When Zr6O [P-31m, No. 162] is calculated with DFT (r2SCAN), the intrinsic resistivity at 300 K is 54.0 μΩ cm. When Mo3NiB3 [Cmcm, No. 63] is calculated with DFT (r2SCAN), the intrinsic resistivity at 300 K is 24.0 μΩ cm. When Y2HfN3 [P-3m1, No. 164] is calculated with DFT (r2SCAN), the intrinsic resistivity at 300 K is 16.0 μΩ cm. We ran DFT (r2SCAN) on GaZr3N2 [P63/mmc] and found that its intrinsic resistivity at 300 K is 68.0 μΩ cm. When Fe2Co4AlSi [R-3m] is calculated with DFT-PBEsol, the intrinsic resistivity at 300 K is 6.1 μΩ cm. We ran PBEsol + SOC on YTe2 [P4/nmm] and found that its intrinsic resistivity at 300 K is 30.0 μΩ cm. We ran DFT (r2SCAN) on YZn3 [Pnma, No. 62] and found that its intrinsic resistivity at 300 K is 36.0 μΩ cm. We ran DFT-PBEsol on Pd7P3 [R-3, No. 148] and found that its intrinsic resistivity at 300 K is 69.0 μΩ cm. When Lu3SnC [Pm-3m, No. 221] is calculated with DFT (r2SCAN), the intrinsic resistivity at 300 K is 29.0 μΩ cm. We ran DFT (r2SCAN) on Pr7Pt3 [P6_3mc, No. 186] and found that its intrinsic resistivity at 300 K is 270.0 μΩ cm. When B19 MoPt is calculated with PBEsol + SOC, the intrinsic resistivity at 300 K is 24.0 μΩ cm. We ran DFT (r2SCAN) on Ta5Sb4 [I4/m, No. 87] and found that its intrinsic resistivity at 300 K is 46.0 μΩ cm. When Pd3Se4 [Fd-3m] is calculated with DFT (r2SCAN), the intrinsic resistivity at 300 K is 57.0 μΩ cm. We ran DFT (r2SCAN) on orthorhombic BaNi2P4 and found that its intrinsic resistivity at 300 K is 22.0 μΩ cm. When PrNiGe2 [Cmcm, No. 63] is calculated with DFT (r2SCAN), the intrinsic resistivity at 300 K is 24.0 μΩ cm. When PdSe2 [Pa-3] is calculated with DFT (r2SCAN), the intrinsic resistivity at 300 K is 70.0 μΩ cm. When Y3ZrRh4 [P4/mmm, No. 123] is calculated with DFT (r2SCAN), the intrinsic resistivity at 300 K is 15.0 μΩ cm. We ran DFT (r2SCAN) on Heusler MgPd2Sb and found that its intrinsic resistivity at 300 K is 30.0 μΩ cm. We ran DFT-PBEsol on Mn3B2 [P4/mbm, No. 127] and found that its intrinsic resistivity at 300 K is 44.0 μΩ cm. We ran DFT (r2SCAN) on YPd2Si [Pnma, No. 62] and found that its intrinsic resistivity at 300 K is 64.0 μΩ cm. When La3Ir2B2N3 [I4/mmm, No. 139] is calculated with DFT (r2SCAN), the intrinsic resistivity at 300 K is 39.0 μΩ cm. We ran DFT (r2SCAN) on Zr10Ga6C [P-31m, No. 162] and found that its intrinsic resistivity at 300 K is 140.0 μΩ cm. We ran DFT (r2SCAN) on TbPdSn [Pnma] and found that its intrinsic resistivity at 300 K is 41.0 μΩ cm. We ran DFT (r2SCAN) on Sc3PtAl3Ge2 [P-62m, No. 189] and found that its intrinsic resistivity at 300 K is 59.0 μΩ cm. We ran DFT (r2SCAN) on MgPd2 [Pnma, No. 62] and found that its intrinsic resistivity at 300 K is 4.9 μΩ cm. We ran DFT (r2SCAN) on filled skutterudite YRu4P12 and found that its intrinsic resistivity at 300 K is 260.0 μΩ cm. We ran DFT (r2SCAN) on LaPd6Si4 [P-6m2, No. 187] and found that its intrinsic resistivity at 300 K is 31.0 μΩ cm. When TmAu3Al7 [R-3c, No. 167] is calculated with DFT (r2SCAN), the intrinsic resistivity at 300 K is 18.0 μΩ cm. We ran DFT (r2SCAN) on Mg3PtAu2 [P4/mmm, No. 123] and found that its intrinsic resistivity at 300 K is 6.7 μΩ cm. When Hf2C [Fd-3m, No. 227] is calculated with PBEsol + SOC, the intrinsic resistivity at 300 K is 24.0 μΩ cm. We ran DFT (r2SCAN) on cubic Laves phase HfW2 and found that its intrinsic resistivity at 300 K is 11.0 μΩ cm. When Th2Tl [I4/mcm, No. 140] is calculated with PBEsol + SOC, the intrinsic resistivity at 300 K is 51.0 μΩ cm.